Fe3Pd3PtNi2 [Cm]
functional: optB88-vdW
remark: doubtful: it includes the strain energy of another functional's geometry
enthalpy of mixing ΔH_mix from the C2/m end members Fe3Pt4Ni2 and Fe3Pd4Ni2: 1.193 meV per atom